DFT (PBE) gives Ga3 In1 Sb4 (No. 6) (uniaxially strained by -1.5% along [001]) a longest Sb–X distance (X = first-shell neighbor) of 2.850 Å and an average Poisson strain of 0.400 %. PBE+D3(BJ) gives BiSb3Te6 (Pm) (-3% uniaxial strain along [010]) a longest Sb–X distance (X = first-shell neighbor) of 3.197 Å and an average Poisson strain of 0.959 %. DFT (PBEsol) predicts that InB2N2Sb (Cm) (at 9 GPa) has a longest Sb–X distance (X = first-shell neighbor) of 2.243 Å and a ΔV/V_0 of -17.22 %. DFT (PBEsol) predicts that Al1 In1 Sb2 (No. 8) (uniaxially strained by +2% along [010]) has a longest Sb–X distance (X = first-shell neighbor) of 3.073 Å and an average Poisson strain of -0.869 %. DFT (PBEsol) gives Ga1 In1 P1 Sb1 (No. 25) ((100) biaxial strain, ε = -1.2%) a longest Sb–X distance (X = first-shell neighbor) of 2.749 Å and an ε_zz (z normal to the (100) plane) of 0.817 %. DFT (PBE) gives Co1 Ni1 Sb6 (No. 12) ((001) biaxial strain, ε = -2%) a longest Sb–X distance (X = first-shell neighbor) of 2.591 Å and an ε_zz (z normal to the (001) plane) of 1.494 %. DFT (PBE) gives Al6 As3 P1 Sb2 (No. 8) (external pressure of 2 GPa) a longest Sb–X distance (X = first-shell neighbor) of 2.655 Å and a ΔV/V_0 of -2.980 %. r2SCAN meta-GGA gives Al3 As2 Ga3 Sb4 (No. 8) ((100) biaxial strain, ε = -0.8%) a longest Sb–X distance (X = first-shell neighbor) of 2.674 Å and an ε_zz (z normal to the (100) plane) of 0.459 %. rev-vdW-DF2 predicts that Ge1 Sb4 Sn1 Te8 (No. 10) (uniaxially strained by -1.5% along [100]) has a longest Sb–X distance (X = first-shell neighbor) of 3.226 Å and an average Poisson strain of 0.508 %. DFT (PBEsol) predicts that In1 Ni2 Sb1 (No. 31) (uniaxially strained by -2% along [010]) has a longest Sb–X distance (X = first-shell neighbor) of 2.616 Å and an average Poisson strain of 0.974 %. DFT (PBEsol) gives Al5 In3 Sb8 (No. 8) ((010) biaxial strain, ε = +3%) a longest Sb–X distance (X = first-shell neighbor) of 2.865 Å and an ε_zz (z normal to the (010) plane) of -1.753 %. DFT (PBE) predicts that As1 Ga5 Sb4 (No. 44) has a longest Sb–X distance (X = first-shell neighbor) of 2.695 Å.